DFT results

## CdLu, slab model of the (110) surface, thickness ≈ 13 Å
HSE06 hybrid DFT results
electronic density of states near the Fermi level (within about 0.2 eV): 0.568 states/eV per atom